Q: What does r2SCAN give for the Sb primary knock-on atom (PKA) in GaSb [F4̄3m] (144-atom simulation box at 0 K, one trajectory at recoil energy 13.1 eV, 4 bonded Ga neighbours, knock-on along [1 0.08 0.09] at 55° to the direction towards one of them, Ga atom 4.8 Å forward along the recoil axis and 1.6 Å off it) (remark: not checked against measurements; the atoms were still rearranging at a trajectory's end)?
A: The stored energy of the relaxed damage is 1.40 eV.

Task: estimate the PBEsol on r2SCAN geometries result for the B primary knock-on atom (PKA) in BN [F4̄3m] (single 35.7 eV recoil event in a 184-atom cell at 0 K, 4-fold N coordination, launched ~3° from [100] and 53° from the vector to a bonded neighbour, initial line of flight passing 0.2 Å from the B atom 3.6 Å ahead) (remark: not checked against measurements).
Answer: stored energy of the relaxed damage 15.42 eV